Calculated properties

YAlO3 [Imma], +0.75% uniaxial strain along [001]
functional: AM05
harmonic average of the effective mass of holes over crystal directions: 0.976 mₑ

B1 sodium bromide
functional: DFT-PBEsol
harmonic average of the effective mass of holes over crystal directions: 0.955 mₑ

AlCs2F6Na [Fm-3m]
functional: DFT (r2SCAN)
remark: doubtful
harmonic average of the effective mass of holes over crystal directions: 4.856 mₑ

ordered Cd0.5Zn0.5S0.75Se0.25 [Pmm2]
functional: MS2
harmonic average of the effective mass of holes over crystal directions: 0.375 mₑ

PtSe2, sheet, +2.4% uniaxial strain in its plane, at right angles to a shortest lattice vector
functional: GFN1-xTB (tight binding)
harmonic average of the effective mass of holes over crystal directions: 1.802 mₑ
energy relative to the unstrained structure: 3.312 meV per atom
uniaxial membrane stress (negative in compression): 1.116 N/m

BaPbTi2O6 [Pmm2], -3% biaxial strain in the (100) plane
functional: AM05
remark: doubtful: it relaxed to a cell whose proportions differ from the given one's by over 8%
harmonic average of the effective mass of holes over crystal directions: 1.244 mₑ
energy relative to the unstrained structure: 15.16 meV per atom
direction-averaged in-plane stress σip (positive for tension): -6.651 GPa

In3AlN4 [Cm]
functional: DFT-PBEsol
harmonic average of the effective mass of holes over crystal directions: 0.175 mₑ

ordered K0.5Li0.5TaO3 [Pmm2], -1.6% uniaxial strain along [010]
functional: DFT-PBE
remark: doubtful
harmonic average of the effective mass of holes over crystal directions: 1.797 mₑ

ordered Sc0.8Al0.2N [C2/m]
functional: DFT-PBE
remark: doubtful: the gap is so narrow that the bands may be inverted
harmonic average of the effective mass of holes over crystal directions: 0.388 mₑ

SnO2 [C2221]
functional: PBE+U
remark: doubtful
harmonic average of the effective mass of holes over crystal directions: 6.155 mₑ

ordered PbHf0.5Ti0.5O3 [P4mm]
functional: DFT-PBE
harmonic average of the effective mass of holes over crystal directions: 0.564 mₑ
GH: 40.55 GPa
VRH Young's modulus: 105.8 GPa
c11: 235.6 GPa
c12: 69.38 GPa

ordered Ba0.5Sr0.5FCl [Imma], +1.5% uniaxial strain along [001]
functional: DFT (r2SCAN)
harmonic average of the effective mass of holes over crystal directions: 1.785 mₑ
energy relative to the unstrained structure: 0.508 meV per atom
uniaxial normal stress (compression negative): 0.602 GPa